Computed values

compound; symmetry; case; theory; calculated band gap [eV]
Zr3ON; R3c; spin-paired calculation; r²SCAN; 0.00
BaAgSeF; P4/nmm; -; r2SCAN+rVV10; 1.77
Zn15PbSi16As16P16; C2; -; r2SCANh; 0.97
YAsP4; P21/m; -; r2SCAN+rVV10; 0.41